DFT results

1. Ba₃Pd₄Zn₄ (space group I4̄2m, No. 121): DFT (r2SCAN) length of lattice vector a 8.014 Å, lattice parameter c 8.002 Å
2. SrScP, (100) slab, ≈10-Å-thick layer with the outermost Sc substituted by Zr, indices in the ordered crystal's lattice basis: DFT (r2SCAN) near-Fermi-level density of states (DOS, window half-width ≈ 0.2 eV) 0.879 states/eV per atom
3. Zr₆RuIn (space group R3̄, No. 148), neutral ruthenium vacancy, 32-atom cell, μi = μi(pure element): DFT-PBEsol ΔEf 2.8 eV
4. Pb₂Sn₈Se₅Te₅ (space group P1, No. 1), antimony incorporated on the tellurium sublattice (site 2 of 5), 1 out of 10: BEEF-vdW ΔE_sub 0.9 eV
5. Ni3InN (space group Pm-3m), Sc substituting for In, 1 in 8: DFT (r2SCAN) length of lattice vector a 3.837 Å, mean dopant–neighbour distance over the 12 closest atoms 2.709 Å, volumetric strain based on volume per atom -0.027 %
6. TaPt₂S₃Se₃ (space group P3m1, No. 156), neutral platinum vacancy (site 2 of 2), 36-atom cell, μi = μi(pure element): DFT (r2SCAN) (remark: doubtful: it includes the strain energy of another functional's geometry) ΔEf 3.6 eV
7. TaWMo3N5 (space group P3m1), Mn substituting for W, 1 in 4: HSEsol (remark: doubtful) net spin magnetization integrated over the cell 3.422 μ_B
8. In₅Al₃P₇As (space group R3m, No. 160), antimony incorporated on the phosphorus sublattice (site 6 of 7), 1 out of 28: DFT (r2SCAN) length of lattice vector a 4.090 Å, lattice parameter c 80.44 Å, mean dopant–neighbour distance over the 4 closest atoms 2.712 Å, volumetric strain based on volume per atom 1.044 %
9. (100)-oriented SrZn₂Sn₂ surface (space group P2₁/m, No. 11), thickness t = 18.7 Å: MS0 (remark: doubtful: it includes the strain energy of another functional's geometry) surface energy 0.6 J/m2
10. Cd4PbSn3S8 (space group Pmm2): DFT (r2SCAN) formation energy -0.6 eV atom⁻¹
11. In₄GaAl₃P₈ (space group Cm, No. 8), thallium incorporated on the aluminum sublattice (site 2 of 2), 1 out of 6: DFT (r2SCAN) ΔE_sub 1.9 eV
12. TaTi2Sn2Se10 (space group P3m1), neutral Se-on-Sn antisite (site 2 of 2), 45-atom cell: optB88-vdW near-Fermi-level density of states (DOS, window half-width ≈ 0.4 eV) 0.339 states/eV per atom
13. Cu₂CdGeSSe₃ (space group P1, No. 1): hybrid DFT (HSE06) calculated largest gap near EF 1.077 eV, calculated occupied-unoccupied gap 1.077 eV
14. LiC₂O₂ (space group C2/m, No. 12), silicon incorporated on the carbon sublattice (site 2 of 2), 1 out of 20: DFT (r2SCAN) ΔE_sub -0.2 eV
15. Al2BP2As (space group I-4m2), (100) surface, 3.6 Å film: DFT (r2SCAN) average nearest-neighbor distance ⟨dNN⟩ 2.105 Å, slab thickness between the outermost nuclei 5.893 Å, smallest interatomic separation 1.870 Å
16. Mg₃In₂Ga (space group Cmmm, No. 65): DFT-PBEsol calculated energy band gap 0.0 eV
17. (110)-oriented MnFe₂PdNi₂ surface (space group P4mm, No. 99), thickness t = 7.4 Å: hybrid DFT (HSE06) workfunction 4.3 eV
18. HfP₂O₆F₂ (space group P3̄m1, No. 164): DFT (LDA) (remark: doubtful) harmonic mean of the directional hole effective masses 2.160 m0
19. Mg3Pd2Ag3 (space group P-62m), neutral Ag vacancy, 24-atom cell, from the pure elements: DFT-PBEsol ΔEf 1.1 eV
20. La3CuO6 (space group Cmc21), neutral La interstitial, 40-atom cell: DFT (r2SCAN) maximum local spin moment 0.875 μ_B
21. B2 TiRu (space group Pm-3m), In substituting for Ti, 1 in 16: DFT-PBEsol ΔE_sub 1.4 eV
22. Ga5AlAs4Sb2 (space group P3m1), Bi substituting for Sb (next to 4 Ga), 1 in 8: rev-vdW-DF2 (remark: doubtful: it includes the strain energy of another functional's geometry) ΔE_sub 0.5 eV
23. A15 V₃Pt (space group Pm3̄n, No. 223), tungsten incorporated on the vanadium sublattice, 1 out of 24: DFT-PBEsol ΔE_sub 0.6 eV
24. HfZrSe₂Te₂ (space group P3m1, No. 156), indium incorporated on the zirconium sublattice (site 1 of 2), 1 out of 6: vdW-DF3-opt2 near-Fermi-level density of states (DOS, window half-width ≈ 0.4 eV) 0.261 states/eV per atom
25. Ga2AlAs3 (space group Cc): DFT (r2SCAN) length of lattice vector a 11.99 Å, unit-cell parameter b 6.925 Å, lattice parameter c 7.708 Å
26. MgMnAu2 (space group Fm-3m): hybrid DFT (HSE06) (remark: doubtful: it includes the strain energy of another functional's geometry) formation energy -0.5 eV atom⁻¹
27. TiNbWAl (space group P4mm, No. 99): TM near-Fermi-level density of states (DOS, window half-width ≈ 0.2 eV) 0.567 states/eV per atom, mean Fermi speed 2.661 10⁵ m/s
28. InGa₄P₄Sb (space group Imm2, No. 44): WC calculated energy band gap 0.0 eV
29. YbHg₃ (space group P6₃/mmc, No. 194): hybrid DFT (HSE06) (remark: 4f levels left out) calculated energy band gap 0.0 eV
30. Sc2AsTe (space group R-3m): hybrid DFT (HSE06) (remark: doubtful: it includes the strain energy of another functional's geometry) formation energy -1.5 eV atom⁻¹
31. TaAl (space group I41/amd), (001) surface, 10.7 Å film: HSE03 (remark: doubtful: it includes the strain energy of another functional's geometry) surface energy 1.9 J/m2
32. Ba2In2O5 (space group Ima2), Zn substituting for In (6-fold site), 1 in 8: PBE0 (remark: doubtful) net spin magnetization integrated over the cell 0.500 μ_B, maximum local spin moment 0.116 μ_B